* TiB2 (P6/mmm, hexagonal), bound Cl–vacancy pair, with the vacancy on the Ti site,, Cl adjacent to 6 B and 2 Ti: r2SCAN meta-GGA smallest ħω of the three localized Cl modes in a rigid host lattice 29 meV, second-lowest of the three local vibrational mode energies of Cl (host atoms fixed) 32 meV, vibrational quantum hν of Cl in a rigid host (stiffest of three modes) 42 meV